First-principles data

r²SCANh gives Hf8Si(CN2)15N2 (P1) a calculated band gap Eg of 3.77 eV.

r2SCAN gives CaYb2O4 (Pnma) a formation enthalpy of -3.36 eV/atom.

r2SCAN predicts that YPd5Al2 (I4/mmm) has a rigidity modulus of 64 GPa and an elastic modulus of 167 GPa.

r2SCAN gives a dilute Ti impurity in CoIr8 (I4/mmm) a dilute heat of solution of Ti of -2.71 eV, an enthalpy of solution of Ti at saturation of 0.57 eV and a volume change per Ti solute atom of 0.4 Å³.

r²SCAN+D4 predicts that the (0001) surface of BiTe (P-3m1) has an E_surf of 0.13 J/m2.

r2SCAN predicts that ScNi5 (P6/mmm) has a surface energy for the energetically favored orientation and termination of 1.99 J/m2.

r2SCAN predicts that Mg2HgTe3 (Cmc21) has a volumetric mass density of 5.09 g/cm^3, a decomposition energy (negative if stable) of 13 meV atom⁻¹ and an atomization energy per atom of 2.54 eV/atom.

r2SCAN gives the nickel orthotitanate (110) surface (P4_122) an E_surf of 1.10 J/m2.

r2SCAN gives Gd3ONSe2 (C2/m) a volumetric mass density of 7.30 g/cm^3, a decomposition energy (negative if stable) of 1 meV atom⁻¹ and an atomization energy per atom of 6.04 eV/atom.

r2SCAN gives ThCr2Si2-type LaCo2Si2 an rms group velocity of electrons at the Fermi energy of 3.65 10⁵ m/s, an ωp (E ∥ a) of 3.28 eV, a Drude plasma frequency for E ∥ b of 3.28 eV and a ħω_p,c of 4.14 eV.

the study of a magnetic slab (r²SCAN) gives Heusler Co2MnGe a surface enhancement of the magnetic moment of the most magnetic element of 0.45 μ_B.

r2SCAN gives the Dy3U2Ru4 (001) surface (C2/m) an E_vac − EF of 3.43 eV.